First-principles data

According to DFT-r2SCAN, an O atom (bonded to 2 In and 2 Zn; 3.34 Å from the defect) at interstitial H (charge -1; as a hydroxyl; nearest metals Ga at 2.4 Å, Zn at 2.8 Å, In at 2.9 Å, Ga at 3.0 Å and Ga at 3.2 Å) in amorphous InGaZnO4 of low density (5.24 g/cm³) (remark: not checked against measurements; a learned potential made the glass; it may ionize in a larger cell; metals trap two of the electrons, and in HSE06 such forms are almost never as stable as charge +1; includes a lasting rearrangement of the glass; without the cell's charged background, about 0.2 eV higher per unit of positive charge; with the core hole its sign may differ) has an initial-state O 1s binding-energy shift (relative to its element's mean in the defect-free film) of -0.60 eV and an initial-state O 1s binding-energy shift (relative to the same atom without the defect) of -0.48 eV.
According to DFT-r2SCAN, an O atom (bonded to 2 Ga; 2.91 Å from the defect) at an O vacancy holding one H (charge -1; as H on metal; the missing O was bonded to 3 Ga; nearest metals Ga at 1.8 Å, Ga at 2.4 Å, Ga at 2.5 Å, Ga at 2.6 Å and Zn at 3.0 Å) in amorphous gallium-zinc oxide (2:1 Ga:Zn) (remark: not checked against measurements; a learned potential made the glass; metals trap two of the electrons, and in HSE06 such forms are almost never as stable as charge +1; without the cell's charged background, about 0.2 eV higher per unit of positive charge; with the core hole its sign may differ) has an initial-state O 1s binding-energy shift (relative to its element's mean in the defect-free film) of -0.48 eV and an initial-state O 1s binding-energy shift (relative to the same atom without the defect) of -0.23 eV.